Calculated properties

SCAN predicts that LiAu [P4/mmm, #123] (3/3 superlattice) has a computed electronic band gap of 0.00 eV.
HSE gives Ga4SnSb2S [I-42m] (on the lattice of Ga4SnSb2Se) a computed electronic band gap of 0.45 eV.
r2SCAN+D3(BJ) gives AlBAs2 [P-4m2] (+1.5% biaxial strain in the (001) plane) a computed electronic band gap of 0.79 eV.
r2SCAN+SOC gives VFe₃ [Pm3̄m, #221] (uniaxial strain ε = +0.5% along [111]) (remark: doubtful) a computed electronic band gap of 0.00 eV.
GGA-PBEsol gives Co₄CdInGe₄ [C2/m, #12] a computed electronic band gap of 0.00 eV.
GGA-PBEsol gives Li2TlAsSe4 [I-42m] (on the lattice of Li2TlAsS4) a computed electronic band gap of 0.31 eV.
r²SCAN predicts that Fr₂Li₂ZnCuPo₄ [C222, #21] has a computed electronic band gap of 0.00 eV.
AM05 gives ordered Sn₁.₅Si₁.₅C [P3m1, #156] a computed electronic band gap of 0.00 eV.
HSE gives K2NiF4-type Ca₂SiO₄ a computed electronic band gap of 6.12 eV.
DFT-LDA gives NbRuNiCu [Pmmm, #47] a computed electronic band gap of 0.00 eV.
HISS gives HfNb₂Mo₃ [P4/mmm, #123] a computed electronic band gap of 0.00 eV.
HSE predicts that Pt2Mo-type VNi₂ [Immm, #71] (+1.6% (010) biaxial strain, out-of-plane dimension fixed) has a computed electronic band gap of 0.00 eV.
HISS gives ordered Ge₀.₂₅Si₀.₇₅ [C2/m, #12] (same cell size and shape as SnSi₃) a computed electronic band gap of 1.46 eV.
PBEsol+D3(BJ) predicts that Ga2Al3P5 [I-4m2] has a computed electronic band gap of 1.43 eV.
DFT-LDA predicts that KTlCu₂Br₄ [I222, #23] has a computed electronic band gap of 2.09 eV.
HISS gives SrLaSi₂ [Cmcm, #63] a computed electronic band gap of 0.00 eV.
MN15-L predicts that Hg4CdS5 [I-4m2] has a computed electronic band gap of 0.32 eV.
LDA (VWN) predicts that Rb2SBr4 [I4/mmm] has a computed electronic band gap of 1.80 eV.
N12-SX predicts that ordered Cs₀.₄Li₀.₆I [C2/m, #12] (P = 8 GPa) has a computed electronic band gap of 4.19 eV.
PBEsol+DMFT predicts that LaTi₅Al₄ [P4/mmm, #123] has a computed electronic band gap of 0.00 eV.
r²SCAN gives InGeTe2 [R-3m] (+1% uniaxial strain along [1-100], other dimensions held) a computed electronic band gap of 0.00 eV.
HSE predicts that Be₂Zn₃SSe₄ [R3m, #160] (P = 2 GPa) has a computed electronic band gap of 3.11 eV.
DD-RSH-CAM predicts that Tl₂PbI₃Cl [Cm, #8] has a computed electronic band gap of 3.45 eV.
HISS+SOC predicts that AuAgF₆ [P312, #149] has a computed electronic band gap of 1.76 eV.
HSE predicts that ZrRuCuZn [Pmmm, #47] has a computed electronic band gap of 0.00 eV.
HSE predicts that CuBiTiS₄ [Imma, #74] (same cell size and shape as CuBiHfS₄) has a computed electronic band gap of 0.70 eV.
HSE gives BeZnS₂ [P4̄m2, #115] (-3% isotropic strain within the (001) plane) a computed electronic band gap of 3.84 eV.
HISS+SOC predicts that ordered BaS₀.₇₅Se₀.₂₅ [Pm3̄m, #221] (same cell size and shape as Sr₄S₃Se) has a computed electronic band gap of 2.71 eV.
r²SCAN gives SiC [Cm, #8] a computed electronic band gap of 0.00 eV. When SiC (8H, P63mc) is measured, the band gap is 2.86 eV (indirect, exciton gap).
MN15 gives Ga₂Al₂As₃Sb [Cmm2, #35] (uniaxial strain ε = +3% along [010]) a computed electronic band gap of 2.18 eV.
evGW0@PBEsol gives AgBS₂ [C2/c, #15] a computed electronic band gap of 2.66 eV.
HISS+SOC predicts that BaCa2Al [P4/mmm] has a computed electronic band gap of 0.00 eV.